Simulation summary

the (10-10) Al5 Ni1 Sc3 surface [#189] (11.6 Å thick) was studied in SevenNet-l3i5 (machine-learned potential), where its specific surface energy equals 1.26 J/m^2.